tetragonal Mo2IrRh [P4/mmm] (biaxially strained by +1.6% in the (001) plane) was studied in r2SCAN meta-GGA, where its volume per atom equals 14.9 Å³ per atom.